Calculated properties

Formula; Space group; System; Theory; Remark; Result
ordered Sc0.125Al0.875N; Cm; molybdenum interstitial, an ordered alloy; DD-RSH-CAM; "a lower state may be missing; this method missed its lab check on levels"; luminescence band width at 300 K for capture of a hole by the defect with charge +1 0.58 eV
YAG (yttrium aluminum garnet); -; ruthenium dopant on an yttrium site; HSE06 hybrid DFT; -; 300 K emission peak width (FWHM) for capture of a CBM electron by the +1 charge state 0.68 eV
ferroelectric lithium tantalate; -; ruthenium dopant on a lithium site; DD-RSH-CAM; -; 300 K emission peak width (FWHM) for capture of a CBM electron by the +3 charge state 0.71 eV
rhombohedral LN; R3c; copper dopant on a lithium site; HSE06 hybrid DFT; this method missed its lab check on levels; luminescence band width at 300 K for capture of a hole by the defect with charge 0 0.72 eV
argutite (germania); -; cerium dopant on a germanium site; DD-RSH-CAM; not checked against measurements; 300 K emission peak width (FWHM) for capture of a CBM electron by the +1 charge state 0.80 eV
monoclinic hafnia; -; tantalum dopant on a hafnium site; DD-RSH-CAM; this method missed its lab check on levels; luminescence band width at 300 K for capture of a hole by the defect with charge 0 0.68 eV
h-boron nitride; -; rhodium dopant on a boron site; DD-RSH-CAM; -; luminescence band width at 300 K for capture of a hole by the defect with charge -1 0.64 eV
hawleyite (cadmium sulphide); -; silver dopant on a cadmium site; HSE06 hybrid DFT; a lower state may be missing; 300 K emission peak width (FWHM) for capture of a CBM electron by the 0 charge state 0.28 eV
ordered In0.25Al0.75P; P-43m; silver dopant on an aluminum site, an ordered alloy; DD-RSH-CAM; -; 300 K emission peak width (FWHM) for capture of a CBM electron by the -1 charge state 0.24 eV
AlSb; F-43m; Cr on Al's site; DD-RSH-CAM; "may be too deep; this method missed its lab check on levels"; 300 K emission peak width (FWHM) for capture of a CBM electron by the 0 charge state 0.22 eV
zinc telluride (ZnTe); -; tungsten dopant on a zinc site; HSE06 hybrid DFT; -; 300 K emission peak width (FWHM) for capture of a CBM electron by the +1 charge state 0.25 eV
rutile titania; -; sodium interstitial; HSE06 hybrid DFT; "a lower state may be missing; this method missed its lab check on levels"; luminescence band width at 300 K for capture of a hole by the defect with charge 0 0.64 eV